DFT results

Within HSE06, interstitial C near the interface of SiO2 on 4H-SiC(1-100) (3.9 Å into the 4H-SiC from interface 1, bonded to 1 C + 2 Si at charge +2, bonded to 1 C + 3 Si at charge -2) (remark: one site in one model; this method missed its lab check; includes rebonding) is found to have an E_opt(+1 → 0) above E_V of 4H-SiC of 2.17 eV, an ionic relaxation energy in charge state 0 after a vertical transition from charge state +1 of 0.79 eV, an E_opt(0 → +1) above E_V of 4H-SiC of 0.46 eV, an ionic relaxation energy in charge state +1 after a vertical transition from charge state 0 of 0.92 eV and a ΔQ between the relaxed geometries of charge states +1 and 0 of 6.8 amu^½ Å.